Computed values

| compound | symmetry | case | theory | average volume per atom [Å³/atom] |
|---|---|---|---|---|
| In₈TeS₃Se₄ | P3m1 | - | PBE+D3(BJ) | 29.0 |
| Ag₂Cu₃InSn₂ | Pm | - | DFT (PBE) | 18.7 |
| InGa4As5 | I-4m2 | -3% biaxial strain in the (110) plane | SevenNet-l3i5 (machine-learned potential) | 24.1 |
| Na₆CTe | P-6m2 | - | optB88-vdW | 25.3 |